monoclinic MgGa3Sb8O16N (P2, no. 3) / G0W0 with spin-orbit coupling / calculated electronic band gap: 2.32 eV